Q: What does PBEsol give for BaCaPt in P4/nmm?
A: The bulk modulus B0 is 38 GPa.

Q: What does PBEsol give for HfAu4Cd in C2/m (on the lattice of HfAu4Zn)?
A: The bulk modulus B0 is 196 GPa.

Q: What does PET-OMat-S (machine-learned potential) give for Ta2NbSiC4 in P3m1?
A: The bulk modulus B0 is 193 GPa.

Q: What does PET-OMAD-S (machine-learned potential) give for HgBe2Te3 in Imm2?
A: The bulk modulus B0 is 52 GPa.

Q: What does MACE-MPA-0 (machine-learned potential) give for Pb4SSe2Te in P4/mmm?
A: The bulk modulus B0 is 42 GPa.

Task: estimate the HSE06+D3 result for ScSiS3 in P-31m.
Answer: bulk modulus B0 27 GPa

Q: What does PET-OMat-S+D3(BJ) (machine-learned potential) give for W2Mo2S5Te3 in P3m1?
A: The bulk modulus B0 is 61 GPa.

Task: estimate the r2SCAN result for TaPd12 in Im-3.
Answer: bulk modulus B0 171 GPa

Task: estimate the MACE-MPA-0 (machine-learned potential) result for AgCu2MnSe4 in Aem2.
Answer: bulk modulus B0 55 GPa

Q: What does r2SCAN give for CdAl2O4 in Imma (on the lattice of CdFe2O4)?
A: The bulk modulus B0 is 129 GPa.

Task: estimate the PET-OMat-S (machine-learned potential) result for double perovskite Ba2MnWO6 (remark: not the ground state).
Answer: bulk modulus B0 120 GPa

Q: What does PBEsol give for Cu6AlSn in P-6m2 (in the Cu6InSn lattice)?
A: The bulk modulus B0 is 101 GPa.

Task: estimate the EAM (force field) result for FePt8 in I4/mmm.
Answer: bulk modulus B0 285 GPa

Q: What does PBEsol give for MgPd5Al2 in I4/mmm?
A: The bulk modulus B0 is 154 GPa.

Task: estimate the MACE-MPA-0 (machine-learned potential) result for Y2Sc2InN5 in C2.
Answer: bulk modulus B0 176 GPa

Task: estimate the PBEsol result for Ti3Mo2Cu in P4/mmm.
Answer: bulk modulus B0 164 GPa

Task: estimate the r2SCAN result for CrFe2Cu in I4/mmm (remark: doubtful).
Answer: bulk modulus B0 136 GPa

Q: What does r2SCAN give for Sr2BiNbO6 in C2/m (on the lattice of Ba2BiNbO6)?
A: The bulk modulus B0 is 102 GPa.

Q: What does PET-OMat-S (machine-learned potential) give for BaMgAu2Zn in C2?
A: The bulk modulus B0 is 47 GPa.

Q: What does SevenNet-l3i5 (machine-learned potential) give for WSn3S4Se4 in R3m?
A: The bulk modulus B0 is 30 GPa.

Task: estimate the MACE-MPA-0 (machine-learned potential) result for CdSiO3 in R-3c.
Answer: bulk modulus B0 220 GPa

Q: What does PET-OMat-S (machine-learned potential) give for Cr3RuAl4 in P4/mmm?
A: The bulk modulus B0 is 125 GPa.

Task: estimate the PBEsol result for Cs2AgSnBr5Cl in I4mm.
Answer: bulk modulus B0 29 GPa

Q: What does PET-OMat-S (machine-learned potential) give for CoRh4Ni2Cu in P4mm?
A: The bulk modulus B0 is 182 GPa.

Task: estimate the MACE-MPA-0 (machine-learned potential) result for NaBiTi2O6 in C2/m.
Answer: bulk modulus B0 74 GPa

Q: What does r2SCAN give for VTaFe4 in F-43m (remark: doubtful: the cells may be in different spin or electronic states, so their differences needn't come from the stated change)?
A: The bulk modulus B0 is 177 GPa.

Task: estimate the MACE-MPA-0 (machine-learned potential) result for BaPbO2 in P4/mmm (in the BaCaO2 lattice).
Answer: bulk modulus B0 113 GPa

Task: estimate the PET-MAD-S 1.6 (machine-learned potential) result for Hf2Rh3 in I4/mmm.
Answer: bulk modulus B0 171 GPa

Task: estimate the r²SCAN+D3(BJ) result for C10Br22 in P-1 (remark: doubtful: the cells may differ in a second way, such as a distortion that only some of them made, so their differences needn't come from the stated change).
Answer: bulk modulus B0 11 GPa

Task: estimate the HISS result for Ag7Al in Fm-3m.
Answer: bulk modulus B0 96 GPa

Q: What does MEAM (force field) give for Mn6Co7 in R-3m?
A: The bulk modulus B0 is 169 GPa.

Task: estimate the r2SCAN result for FeCo2Al4 in I4/mmm (remark: doubtful).
Answer: bulk modulus B0 134 GPa